Calculated properties

cubic lead sulfide (100) deposited on hexagonal boron nitride (0001) by r2SCAN+rVV10 with HSE06 band edges => VBM of PbS relative to BN 2.37 eV, CBM of PbS relative to BN -2.71 eV
tetragonal magnesium fluoride (110) deposited on triclinic In4Sn3O12(01-1) by r2SCAN+rVV10 with HSE06 band edges => VBM of MgF2 relative to In4Sn3O12 -2.66 eV, CBM of MgF2 relative to In4Sn3O12 4.19 eV
orthorhombic AlInN2(110) [wurtzite (10-10)] deposited on monoclinic strontium metaniobate (101) by r2SCAN+rVV10 with HSE06 band edges => VBM of AlInN2 relative to SrNb2O6 2.08 eV, CBM of AlInN2 relative to SrNb2O6 0.0883 eV
cubic indium arsenide (110) deposited on cubic aluminum phosphide (110) by r2SCAN+rVV10 with HSE06 band edges => VBM of InAs relative to AlP 0.963 eV, CBM of InAs relative to AlP -1.01 eV
Fdd2 Sr3P4(010) on Pmn21 Cu2ZnSiS4(010) by r2SCAN+rVV10 with HSE06 band edges => VBM of Sr3P4 relative to Cu2ZnSiS4 0.986 eV, CBM of Sr3P4 relative to Cu2ZnSiS4 -0.213 eV
cubic barium sulfide (100) deposited on orthorhombic Ca3GeO(121), coincidence cell 3 by r2SCAN+rVV10 with HSE06 band edges => VBM of BaS relative to Ca3GeO -3.48 eV, CBM of BaS relative to Ca3GeO -1.02 eV
F-43m TaRuSb(110) on F-43m ZnS(110) by r2SCAN+rVV10 with HSE06 band edges => VBM of TaRuSb relative to ZnS 1.16 eV, CBM of TaRuSb relative to ZnS -0.994 eV
tetragonal tin(IV) fluoride (001) deposited on tetragonal barium titanate (100) by r2SCAN+rVV10 with HSE06 band edges => VBM of SnF4 relative to BaTiO3 -4.44 eV, CBM of SnF4 relative to BaTiO3 -2.18 eV
antifluorite potassium telluride (110) deposited on orthorhombic Sr2SnS4(010) by r2SCAN+rVV10 with HSE06 band edges => VBM of K2Te relative to Sr2SnS4 0.547 eV, CBM of K2Te relative to Sr2SnS4 -0.257 eV
tetragonal tin dioxide (110) deposited on tetragonal Na2HgO2(001), coincidence cell 2 by r2SCAN+rVV10 with HSE06 band edges => VBM of SnO2 relative to Na2HgO2 -1.98 eV, CBM of SnO2 relative to Na2HgO2 -1.91 eV
hexagonal boron nitride (0001) deposited on β-Ag2MoO4(110) by r2SCAN+rVV10 with HSE06 band edges => VBM of BN relative to Ag2MoO4 -0.553 eV, CBM of BN relative to Ag2MoO4 1.47 eV
half-Heusler TaRuSb(110) deposited on tetragonal Ba2ZrO4(001) by r2SCAN+rVV10 with HSE06 band edges => VBM of TaRuSb relative to Ba2ZrO4 4.27 eV, CBM of TaRuSb relative to Ba2ZrO4 0.903 eV
hexagonal cadmium sulfide (10-10) deposited on tetragonal cadmium diarsenide (100) by r2SCAN+rVV10 with HSE06 band edges => VBM of CdS relative to CdAs2 -1.87 eV, CBM of CdS relative to CdAs2 -0.587 eV
Pnma CaTiO3(010) on P42/nmc ZrO2(100) by r2SCAN+rVV10 with HSE06 band edges => VBM of CaTiO3 relative to ZrO2 0.475 eV, CBM of CaTiO3 relative to ZrO2 -1.29 eV
C2/c LuNbO4(010) on Fm-3m PbF2(111) by r2SCAN+rVV10 with HSE06 band edges => VBM of LuNbO4 relative to PbF2 0.350 eV, CBM of LuNbO4 relative to PbF2 0.125 eV
tetragonal zinc diphosphide (001) deposited on cubic lead selenide (100) by r2SCAN+rVV10 with HSE06 band edges => VBM of ZnP2 relative to PbSe -0.199 eV, CBM of ZnP2 relative to PbSe 1.61 eV